- film of Pm-3m TiRe(110) on I-42d AgInSe2(110): r2SCAN+rVV10 (remark: this method failed a lab check: work of separation) work of separation W_sep 2.28 J/m^2
- crystalline MoAlN2 on a ZrO2 substrate, with 4.5 O/nm² at the interface: r²SCAN (remark: a learned potential made the glass; this method failed its lab check) effective gate work function φm,eff 4.721 eV
- largely disordered Tl on a HfO2 substrate: r2SCAN with HSE06 band edges (remark: a learned potential made the glass; doubtful) Schottky barrier to the valence band 4.049 eV
- La2Sn5 contact to 3C-SiC(001): r²SCAN energy per unit interface area 1.74 J/m^2